Calculated properties

| Compound | Symmetry | Case | Method | Remark | Seebeck coefficient α for a doping density of 1e+18/cm³ at 900 K [μV/K] | Seebeck coefficient α for a doping density of 1e+19/cm³ at 900 K [μV/K] | Seebeck coefficient α for a doping density of 1e+20/cm³ at 900 K [μV/K] | Seebeck coefficient α for a doping density of 1e+21/cm³ at 900 K [μV/K] |
|---|---|---|---|---|---|---|---|---|
| AlScO3 | R-3 | conduction-band electrons | r2SCAN + spin-orbit coupling | - | -882 | -683 | -485 | -287 |
| AgNO2 | Imm2 | holes in the valence band | r2SCAN + spin-orbit coupling | The undoped crystal's own electrons and holes change the coefficient by 10 μV/K or more up to 10¹⁸ per cm³ at 900 K, and the second set's often at heavier doping and lower temperature too. Those values hang on the gap, and on giving electrons and holes the same relaxation time. r2SCAN usually makes a gap too narrow. HSE06 gives these bands a gap of 2.65 eV | 775 | 614 | 417 | 227 |
| ErZnAsO | P4/nmm | holes | r2SCAN + spin-orbit coupling | - | 714 | 516 | 320 | 134 |
| ZnBa2TeO6 | R-3m | holes in the valence band | HSE06 + spin-orbit coupling | - | 813 | 614 | 416 | 217 |
| double perovskite NbScBa2O6 | - | holes in the valence band | HSE06 + spin-orbit coupling | - | 848 | 650 | 451 | 253 |
| InZnAgSe3 | Cm | holes in the valence band | HSE06 + spin-orbit coupling | - | 595 | 463 | 266 | 88 |
| Sr2SiO4 | Fddd | holes | r2SCAN + spin-orbit coupling | - | 812 | 613 | 415 | 218 |
| BeSiP2 | I-42d | holes in the valence band | r2SCAN + spin-orbit coupling | - | 695 | 497 | 302 | 126 |